DFT results

S4 Se4 Ti1 Zr3 [P3m1, trigonal] was studied in optB88-vdW, where its density of states within about 0.4 eV of the Fermi level equals 0.454 states/eV per atom.
SnTe₂ (tin telluride) [Pa-3, cubic] ((111) in-plane biaxial strain of +3%) was studied in r2SCAN meta-GGA (remark: doubtful), where its density of states within about 0.4 eV of the Fermi level equals 0.474 states/eV per atom.